SevenNet-l3i5 (machine-learned potential) gives Ta2Ti3Zr3N2 (#69) a formation energy from the elements of -0.61 eV per atom.

hybrid DFT (HSE06) gives GaIn4As2Sb3 (100) (#44) (6.7 Å thin film) an electron affinity of 4.28 eV.

hybrid DFT (HSE06) gives H_i× in ZrHf4C5 (#139) (cell size N_atoms = 50) a density of states within about 0.4 eV of the Fermi energy of 0.091 states/eV per atom.

hybrid DFT (HSE06) gives IrRb4O4 (100) (#87) (12.2 Å thin film) (remark: not the ground state) a ⟨dNN⟩ of 2.281 angstrom, a geometric slab thickness excluding atomic radii of 12.18 angstrom and a minimum atomic pair distance r_min of 1.893 angstrom.

DFT-PBEsol predicts that V_Se× (next to 2 Ga) in GaLaSe2 (#6) (cell size N_atoms = 24) has a max. displacement of host atoms of 0.348 angstrom.

hybrid DFT (HSE06) gives CaRbCO3F (#187) a calculated VBM–CBM gap of 6.08 eV.

HISS gives AlZnCuPd (110) (#99) (6.4 Å thin film) (remark: doubtful) a density of states within about 0.2 eV of the Fermi energy of 0.307 states/eV per atom.

r2SCAN+rVV10 gives a neutral Te-on-W antisite (site 2 of 2) in W2CrSe4Te2 (P3m1) (36-atom cell, from the pure elements) (remark: doubtful) a defect formation enthalpy ΔHf of 4.34 eV.

rMS-RPBEl gives Al_W× in WMnAl2O8 (#65) (cell size N_atoms = 48) a net spin magnetization integrated over the cell of 9.072 Bohr magnetons and a maximum local spin moment of 2.667 Bohr magnetons.

DFT-PBEsol predicts that Zn2WTi5 (100) (#139) (11.3 Å thin film) has a surface energy γ of 2.11 J/m^2.

hybrid DFT (HSE06) predicts that Cr2CuTe4 (#141) has a density of states within about 0.4 eV of the Fermi energy of 0.237 states/eV per atom, a spin polarisation near the Fermi level of 18.09 % and a maximum local spin moment of 3.357 Bohr magnetons. Experiment gives Cr2CuTe4 (spinel, Fd-3m) an ordered moment of 3.1118 μB (for Cr, 4.2 K, B site).

DFT-PBEsol gives Ni9Pd3CoMn2 (#8) an average volume per atom of 11.6 Å3/atom.

DFT (r2SCAN) gives ZnSrBaP2 (110) (#36) (8.2 Å thin film) a calculated smallest direct gap of 1.548 eV.

DFT-PBEsol gives La2O (110) (#123) (10.2 Å thin film) a density of states within about 0.2 eV of the Fermi energy of 1.026 states/eV per atom.

HSE06+D3(BJ) predicts that a sheet of CdHgTe2 (P21/c) (3 layers) has a calculated smallest direct gap of 1.399 eV and a harmonic mean of the directional hole effective masses of 0.297 m₀.

hybrid DFT (HSE06) gives ScLuLa2O6 (11-20) (#187) (3.8 Å thin film) a ⟨dNN⟩ of 2.096 angstrom, a geometric slab thickness excluding atomic radii of 2.233 angstrom and a minimum atomic pair distance r_min of 1.950 angstrom.

DFT-PBEsol gives FeCu2Ge3 (#65) a density of states within about 0.4 eV of the Fermi energy of 0.591 states/eV per atom, a spin polarisation near the Fermi level of -2.72 % and a maximum local spin moment of 0.377 Bohr magnetons.

hybrid DFT (HSE06) predicts that a neutral Ga-on-Sn antisite in Ga6AlSn (P4/mmm) (32-atom cell, from the pure elements) (remark: doubtful: it includes the strain energy of another functional's geometry) has a defect formation enthalpy ΔHf of -0.29 eV.

hybrid DFT (HSE06) gives As_Te (next to 2 Cd and 2 Hg) in HgCd4S3Te2 (#8) (1 of 6 replaced) a calculated largest eigenvalue gap in the neighborhood of the Fermi level of 0.672 eV and a calculated highest occupied to lowest unoccupied eigenvalue gap of 0.000 eV.

DFT-PBEsol gives Cl_O in Ni2SiO4 (#227) (1 of 16 replaced) a calculated largest eigenvalue gap in the neighborhood of the Fermi level of 0.512 eV and a calculated highest occupied to lowest unoccupied eigenvalue gap of 0.000 eV.

MACE-MPA-0 (machine-learned potential) gives NiCoSi2 (#4) an average volume per atom of 10.9 Å3/atom.

DFT (r2SCAN) predicts that the (110) surface of Ti4Al5 (I4/mmm) (12.2 Å film) has a density of states within about 0.2 eV of the Fermi energy of 0.893 states/eV per atom.

hybrid DFT (HSE06) predicts that NiPtO2 (11-20) (#166) (8.5 Å thin film) (remark: not the ground state; doubtful: it includes the strain energy of another functional's geometry) has a surface energy γ of 1.04 J/m^2.

EV93 gives NbYO4 (010) (#13) (16.2 Å thin film) a valence band maximum below the vacuum level of 6.56 eV.